Simulation summary

optB86b-vdW on r2SCAN geometries run on NbSi2 (#180), Ru-for-Nb substitution (remark: not checked against measurements) finished: Ru impurity formation energy, referenced to bulk Ru and bulk Nb = 0.82 eV
PBEsol on r2SCAN geometries run on AuAl2 (Fm-3m), Bi on Au's site (remark: not checked against measurements) finished: Bi impurity formation energy, referenced to bulk Bi and bulk Au = 2.75 eV